Q: What does DFT-PBEsol give for the Ti_Zr defect in cubic Laves phase ZrNi2 (25% Ti doping)?
A: The density of states within about 0.4 eV of the Fermi level is 1.094 states/eV per atom.

Q: What does DFT-PBEsol give for BaMo6S8 [R-3]?
A: The density of states within about 0.4 eV of the Fermi level is 0.549 states/eV per atom.